DFT results

formula; symmetry; system; theory; remark; result
monoclinic MoBr4 (molybdenum(IV) bromide); C2/m, no. 12; chlorine atom occupying a bromine lattice site (site 1 of 3), sublattice concentration 1/24; PBEsol+DMFT; doubtful: the cells may differ in a second way, such as a distortion that only some of them made, so their differences needn't come from the stated change; "maximum PM-phase persistent d-shell moment 0.883 Bohr magnetons; largest instantaneous d-shell magnetic moment 1.905 Bohr magnetons"
tetragonal FeMnBaAs2; I-4m2, no. 119; neutral vacant arsenic site, 25-atom supercell; PBEsol+DMFT; -; "maximum PM-phase persistent d-shell moment 3.816 Bohr magnetons; largest instantaneous d-shell magnetic moment 3.918 Bohr magnetons"
cubic VK2Br6; Fm-3m, no. 225; (111) facet, slab thickness = 17.6 Å; PBEsol+DMFT; -; "maximum PM-phase persistent d-shell moment 1.130 Bohr magnetons; largest instantaneous d-shell magnetic moment 1.751 Bohr magnetons"
KNaRu2O6; C2/c; (001) surface, 3.4 Å film; PBEsol+DMFT; not the ground state; "maximum PM-phase persistent d-shell moment 0.265 Bohr magnetons; largest instantaneous d-shell magnetic moment 1.528 Bohr magnetons"
tetragonal NiRb2Br5; I4mm, no. 107; -; PBEsol+DMFT; -; "maximum PM-phase persistent d-shell moment 1.083 Bohr magnetons; largest instantaneous d-shell magnetic moment 1.433 Bohr magnetons"
rhombohedral V2S3 (divanadium trisulfide); R-3c, no. 167; (10-11) facet, slab thickness = 4.6 Å; PBEsol+DMFT; -; "maximum PM-phase persistent d-shell moment 1.267 Bohr magnetons; largest instantaneous d-shell magnetic moment 2.132 Bohr magnetons"
La3Ru2Zn9; C2/m; Ca substituting for La (17-fold site), 1 in 6; PBEsol+DMFT; -; "maximum PM-phase persistent d-shell moment 0.116 Bohr magnetons; largest instantaneous d-shell magnetic moment 1.397 Bohr magnetons"
orthorhombic ordered Hf0.2Zr0.4Ti0.4N; Immm, no. 71; (001) facet, slab thickness = 15.6 Å; PBEsol+DMFT; -; "maximum PM-phase persistent d-shell moment 0.161 Bohr magnetons; largest instantaneous d-shell magnetic moment 1.436 Bohr magnetons; effective mass enhancement 1.100"